## amorphous HfO2 with 6.7 OH per nm², reaction [C4H9S]* + LaCp3 → C5H5* + [C4H9S]La(C5H5)2* (LaCp3 = tris(cyclopentadienyl)lanthanum) at a full inhibitor layer of butanethiol (bound by BuSH + OH* → C4H9S* + H2O; 3.3 per nm²), 1.19 nm² cell
r²SCAN+rVV10 results
remark: not checked against measurements; in the adsorbed product the ligand only bridges to the surface; one patch of a glass that a learned potential made
adsorbed-product state energy with respect to the isolated reactants: -0.54 eV

## bare W(110), reaction C8H17S* + H2O → OctSH + OH* at a full inhibitor layer of 1-octanethiol (bound by OctSH → C8H17S* + ½ H2; 6.1 per nm²), 1.48 nm² cell
optB88-vdW//r²SCAN+rVV10 results
remark: r2SCAN+rVV10 missed its lab check on layers' densities and losses; a higher saddle may lie on the way; other bonds change too
maximum barrier from a local minimum on the reaction path: 0.71 eV